{"formula": "ferroelectric Pca2_1 HfO2(001) film sandwiched between Mo(110) electrodes under short-circuit conditions", "case": "8 cation planes thick, bcc Mo strained to fit the film, abrupt single-domain model, polarization counted from cubic fluorite, with 1/2 H added for each outermost cation at its top interface, polarized away from the top interface, at the interface that the polarization points toward", "xc": "r²SCAN+rVV10", "remark": "not checked against measurements", "areal density of contacts between oxygen in the film and molybdenum in the electrode [per nm²]": 8.9, "min. contact length (film O to electrode Mo) [Å]": 2.06, "average O(film)–Mo(electrode) bond length [Å]": 2.14, "areal density of contacts between hafnium in the film and molybdenum in the electrode [per nm²]": 28.0, "min. contact length (film Hf to electrode Mo) [Å]": 2.81, "average Hf(film)–Mo(electrode) bond length [Å]": 3.22}